Simulation summary

With rev-vdW-DF2, we obtain for an ordered monolayer of the alkyne C6H10 (R-C≡CH → RCC* + ½ H2, R = butyl) on adsorbate-free RuAl(110) (molecular coverage 5.32 nm⁻², 2 per periodic cell) (remark: this kind of calculation missed its lab check; r2SCAN+rVV10's magnetism here may be an artefact; such changes were mostly too negative) a ΔΦ of -1.31 eV.

With BEEF-vdW on rev-vdW-DF2 geometries, we obtain for an ordered monolayer of the phosphonic acid C12H11O3P (R-PO(OH)2 → RPO3H* + H*, R = biphenyl-4-yl, H* on a surface anion) on bare AlN(10-10) (3.24 molecules per nm², 1 per cell) (remark: this kind of calculation missed its lab check; such changes were mostly too negative; protons moved, so the layer isn't quite the equation's product) a work function change upon coating (vacuum level shift, no band bending) of 1.25 eV.

Calculations on an ordered monolayer of the phosphonic acid C8H19O3P (R-PO(OH)2 → RPO3H* + ½ H2, R = octyl) on bare Re(0001) (3.81 molecules per nm², 1 per cell) with optB88-vdW on rev-vdW-DF2 geometries (remark: this kind of calculation missed its lab check; such changes were mostly too negative; noisy by about 0.05 eV) yield a ΔΦ of -2.39 eV.

With rev-vdW-DF2, we obtain for an ordered monolayer of the alkyne C8H6 (R-C≡CH → RCC* + ½ H2, R = phenyl) on bare TiN(100) (4.48 molecules per nm², 2 per cell) (remark: this kind of calculation missed its lab check; such changes were mostly too negative) a ΔΦ of 0.84 eV.

With rev-vdW-DF2, we obtain for an ordered monolayer of the sulfonic acid C4H10O3S (R-SO3H → RSO3* + H*, R = butyl, H* on a surface anion) on pristine (110) surface of rutile SnO₂ (molecular coverage 3.11 nm⁻², 2 per periodic cell) (remark: this kind of calculation missed its lab check; sensitive to the slab's thickness; such changes were mostly too negative) a work function change upon coating (vacuum level shift, no band bending) of -1.47 eV.

Calculations on an ordered monolayer of the amine C10H6F17N (R-NH2 → RNH2*, R = 1H,1H,2H,2H-perfluorodecyl) on bare GaN(10-10) (3.04 molecules per nm², 1 per cell) with optB88-vdW on rev-vdW-DF2 geometries (remark: this kind of calculation missed its lab check; such changes were mostly too negative; protons moved, so the layer isn't quite the equation's product) yield a work function change upon coating (vacuum level shift, no band bending) of 0.14 eV.

With r2SCAN+rVV10 on rev-vdW-DF2 geometries, we obtain for an ordered monolayer of the carboxylic acid C7HF5O2 (R-COOH → RCOO* + ½ H2, R = pentafluorophenyl) on adsorbate-free Ta(110) surface (molecular coverage 3.72 nm⁻², 2 per periodic cell) (remark: this kind of calculation missed its lab check; such changes were mostly too negative; a carboxylate has bent over, and binds through its carbon too) a ΔΦ of -0.09 eV.

Calculations on an ordered monolayer of the thiol C7H8S (R-SH → RS* + ½ H2, R = benzyl) on bare Cu(100) (4.51 molecules per nm², 2 per cell) with r2SCAN+rVV10 on rev-vdW-DF2 geometries (remark: this kind of calculation missed its lab check; without the metal adatoms that real thiolates bind; such changes were mostly too negative) yield a ΔΦ of -1.39 eV.

With rev-vdW-DF2, we obtain for an ordered monolayer of the carboxylic acid C12H25NO2 (R-COOH → RCOO* + H*, R = 11-aminoundecyl, H* on a surface anion) on pristine (110) surface of rutile TiO₂ (molecular coverage 5.23 nm⁻², 2 per periodic cell) (remark: this kind of calculation missed its lab check; sensitive to the slab's thickness; such changes were mostly too negative; not every molecule is bonded to the surface; protons moved, so the layer isn't quite the equation's product) a work function change upon coating (vacuum level shift, no band bending) of -2.16 eV.

With BEEF-vdW on rev-vdW-DF2 geometries, we obtain for an ordered monolayer of the aminosilane C15H35NSi (O-H* + R-SiMe2(NMe2) → O-SiMe2R* + HNMe2, R = undecyl) on 4H-SiC(0001), with one OH on each top Si atom (2.44 molecules per nm², 1 per cell) (remark: this kind of calculation missed its lab check; on the hexagonally stacked one of this polytype's two terraces; such changes were mostly too negative; the uncoated slab has two close forms, which differ in work function) a work function change upon coating (vacuum level shift, no band bending) of -0.21 eV.

Calculations on an ordered monolayer of the alkene C6H12 (Si-H* + R-CH=CH2 → Si-CH2CH2R*, R = butyl) on Si(110), with one H on each top Si atom (3.19 molecules per nm², 2 per cell) with r2SCAN+rVV10 on rev-vdW-DF2 geometries (remark: this kind of calculation missed its lab check; such changes were mostly too negative) yield a work function change upon coating (vacuum level shift, no band bending) of -0.55 eV.

With rev-vdW-DF2, we obtain for an ordered monolayer of the sulfonic acid C12H26O3S (R-SO3H → RSO3* + ½ H2, R = dodecyl) on bare Ag(111) (3.97 molecules per nm², 2 per cell) (remark: this kind of calculation missed its lab check; such changes were mostly too negative) a ΔΦ of -1.02 eV.